First-principles data

The (100) surface of CoPtGeSi (P21) (14.4 Å film) was studied in GGA-PBEsol, where its DOS near E$_F$ (about ±0.2 eV) equals 0.566 states/eV per atom. Within GGA-PBE, the (100) surface of Hf5C2N3 (R-3m) (8.3 Å film) is found to have a DOS near E$_F$ (about ±0.2 eV) of 0.459 states/eV per atom. AlVO$_3$(0001) surface (R$\bar{3}$) (4.5 Å thin film) was studied in GGA-PBEsol, where its DOS near E$_F$ (about ±0.2 eV) equals 0.934 states/eV per atom, its spin polarisation near the Fermi level equals 100 % and its largest single-site spin moment (m$_{max}$) equals 1.247 μB. Within GGA-PBE, AuCoMn$_2$ (P4/mmm) (remark: not the ground state) is found to have a DOS near E$_F$ (about ±0.2 eV) of 0.476 states/eV per atom, a ⟨v$_F$⟩ of 4.873 10⁵ m/s, a spin polarisation near the Fermi level of -21.84 % and a largest single-site spin moment (m$_{max}$) of 3.476 μB. Within GGA-PBE, the (10-10) surface of TaMoN2 (P-3m1) (7.5 Å film) is found to have a DOS near E$_F$ (about ±0.2 eV) of 0.433 states/eV per atom. Within r2SCAN meta-GGA, 1T-NiTe2 (P-3m1) is found to have a DOS near E$_F$ (about ±0.2 eV) of 0.517 states/eV per atom and a ⟨v$_F$⟩ of 5.711 10⁵ m/s. A film with its surfaces parallel to the (0001) planes of NiPt$_2$ (≈13-Å-thick layer, film plane {111} in the underlying cubic frame, outermost Pt exchanged for Ir) was studied in GGA-PBE, where its DOS near E$_F$ (about ±0.2 eV) equals 1.479 states/eV per atom, its spin polarisation near the Fermi level equals -11.18 % and its largest single-site spin moment (m$_{max}$) equals 0.849 μB. Within GGA-PBEsol, the (111) surface of Be3Mn (Pm-3m) (9.3 Å film) is found to have a DOS near E$_F$ (about ±0.2 eV) of 0.450 states/eV per atom, a spin polarisation near the Fermi level of -1.28 % and a largest single-site spin moment (m$_{max}$) of 0.376 μB. Within GGA-PBEsol, VFe$_2$N$_3$(11$\bar{2}$0) surface (P3m1) (6.0 Å thin film) is found to have a DOS near E$_F$ (about ±0.2 eV) of 0.799 states/eV per atom, a spin polarisation near the Fermi level of -12.28 % and a largest single-site spin moment (m$_{max}$) of 0.763 μB. Within DFT-LDA, ordered Hf$_{0.5}$Zr$_{0.5}$Si(010) surface (Pmc2$_1$) (15.7 Å thin film) is found to have a DOS near E$_F$ (about ±0.2 eV) of 0.575 states/eV per atom. Within r2SCAN meta-GGA, Cu$_2$ZrSc(110) surface (P4/mmm) (4.5 Å thin film) is found to have a DOS near E$_F$ (about ±0.2 eV) of 1.207 states/eV per atom. TaTiSi$_2$(100) surface (Immm) (8.9 Å thin film) was studied in GGA-PBEsol (remark: doubtful), where its DOS near E$_F$ (about ±0.2 eV) equals 0.719 states/eV per atom.